First-principles data

Task: estimate the r2SCAN result for rhombohedral Ba2AuO2F (R-3m).
Answer: bulk modulus K 46 GPa

Task: estimate the PBEsol result for Se substituting for Br in Ba2H3Br (P-3m1) (1 in 9) (remark: doubtful: the k-mesh, or the interpolation on it, may be too coarse).
Answer: net spin magnetic moment per cell 0.477 Bohr magnetons and largest atomic spin magnetic moment 0.046 Bohr magnetons

Task: estimate the WC result for the (100) surface plane of tetragonal LaPd2Ga2 (P4/nmm) (8.8 Å slab) (remark: doubtful: it includes the strain energy of another functional's geometry).
Answer: surface energy per unit area 1.27 J m⁻²

Q: What does HSE06 give for orthorhombic ordered In0.75Ga0.25As0.5P0.5 (Pmm2)?
A: The computed E_gap is 0.93 eV.

Task: estimate the MACE-MPA-0 (machine-learned potential) result for neutral antisite Mg on the Rh sublattice (MgRh) in tetragonal Mg4RhNi (P4/mmm) (24-atom supercell, referenced to the pure elements).
Answer: E_f 1.58 eV

Task: estimate the optB88-vdW result for the (100) surface plane of tetragonal CaCoNiGe2 (I-4m2) (4.0 Å slab).
Answer: magnetization M 0.00 Bohr magnetons per atom

Task: estimate the PBEsol result for the (11-20) surface plane of rhombohedral V6WO12 (R-3) (8.9 Å slab).
Answer: density of electronic states g(E) within roughly 0.2 eV on either side of the Fermi level 0.488 states/eV per atom, DOS spin polarization near EF 97.76 % and largest atomic spin magnetic moment 1.736 Bohr magnetons

Task: estimate the r2SCAN result for cubic Co3BSn (Pm-3m).
Answer: density of electronic states g(E) within roughly 0.4 eV on either side of the Fermi level 0.761 states/eV per atom

Task: estimate the TASK result for P substituting for O (site 1 of 3) in Mg5ZnO6 (P-4m2) (1 in 12).
Answer: net spin magnetic moment per cell 0.998 Bohr magnetons and largest atomic spin magnetic moment 0.365 Bohr magnetons

Q: What does PBEsol give for the (110) surface plane of tetragonal HfTiCoIn (P4mm) (4.2 Å slab)?
A: The mean nearest-neighbour distance is 2.528 angstrom, the z_max − z_min of the slab's atomic positions is 2.237 angstrom and the minimum nearest-neighbour distance is 2.288 angstrom.

Q: What does PBEsol give for Ac4Cu2Ag2O4SeS3 (Fmm2)?
A: The computed E_gap is 1.31 eV.

Q: What does PBEsol give for the (11-20) surface of Li3SmBi2 (P-3m1) (7.0 Å film)?
A: The surface energy per unit area is 0.74 J m⁻².

Task: estimate the HSE06 result for an Er substitutional on Al (ErAl) (site 2 of 5) in trigonal Ga3Al5N7P (P3m1) (1-in-15 replacement).
Answer: computed gap between the highest occupied and lowest unoccupied levels 0.000 eV

Task: estimate the PBEsol result for the (101) surface plane of tetragonal Sr2Sb2Te (I4/mmm) (16.6 Å slab).
Answer: work function 2.65 eV

Q: What does r2SCAN give for Sc substituting for Y in Y4PdGa12 (Im-3m) (25% Sc)?
A: The unit-cell edge length a is 8.519 angstrom, the average bond length at the dopant site (12 nearest neighbors) is 2.985 angstrom and the ΔV/V (per-atom volumes) is -2.128 %.

Task: estimate the r2SCAN+SOC result for the (11-20) surface plane of rhombohedral Sc2SbS (R3m) (3.7 Å slab).
Answer: surface energy per unit area 0.79 J m⁻²